We ran PET-MAD-S 1.6 (machine-learned potential) on β-HgS [F-43m] and found that its heat of formation is -0.2 eV per atom. Measurements on HgS (F-43m) find a formation enthalpy of -53.6 kJ/mol (black, cubic).